First-principles data

4H-CSi, As on the Si site complexed with Sc on the Si site, 4H polytype, charge +1, spin 1/2, on the hexagonal site of Si and the quasi-cubic site of Si, about Cs symmetry, nucleus: Sc with 5 C at 2.09 to 2.89 Å, part of the defect, 2.16 Å from the atom with the most spin / PBEsol on HSE06 geometries (remark: not checked against measurements) / CQ(⁴⁵Sc) 13.4 MHz